PBEsol gives Sr2IrPtSi2 (P-4m2) (remark: doubtful: the cell and its end members may not have kept one structure) a mixing energy relative to SrIrSi and SrPtSi in the P4/nmm structure of -8.050 meV atom⁻¹.